First-principles data

A (11-23)-oriented surface of TiTa4N5 (titanium tantalum nitride) (P-62m) was studied in DFT (r2SCAN), where its surface energy equals 3.0 J/m2.
ordered Hg0.25Cd0.75Te (011) (Amm2) was studied in r2SCAN+rVV10, where its surface energy equals 0.2 J/m2.
Within DFT-PBEsol, intermetallic LiPt2Be (110) (Fm-3m) is found to have a surface energy of 1.9 J/m2.
Within DFT (r2SCAN), a (010)-oriented surface of coesite (silicon(IV) oxide) is found to have a surface energy of 1.7 J/m2. As measured, SiO2 (amorphous) has a mean surface energy of 0.259 J/m² (296 K, surface in air, HF solution calorimetry).
Th4Ge3Bi (100) (Pm-3m) was studied in r2SCAN+rVV10, where its surface energy equals 0.9 J/m2.
Within DFT (r2SCAN), Eu2Te4O11 (201) (C2/c) (remark: may be polar) is found to have a surface energy of 0.6 J/m2.
Within r2SCAN+rVV10, orthorhombic perovskite strontium hafnium oxide (100) (Pnma) is found to have a surface energy of 1.6 J/m2.
A (11-1)-oriented surface of K2Sn2S5 (potassium tin sulfide) (C2/c) was studied in DFT (r2SCAN), where its surface energy equals 0.2 J/m2.
Within DFT (r2SCAN), the (11-20) surface of CaNi2Zn3 (P6/mmm) (no spin) is found to have a surface energy of 1.3 J/m2.
Within r2SCAN+rVV10, platinum dibismuthide (107) (I4/mmm) is found to have a surface energy of 0.4 J/m2.
Within r2SCAN+rVV10, the (11-1) surface of TaTe2I2 (C2/m) is found to have a surface energy of 0.2 J/m2.
Within DFT (r2SCAN), a (201)-oriented surface of LaAlBr6 (lanthanum aluminum bromide) (P4122) is found to have a surface energy of 0.1 J/m2.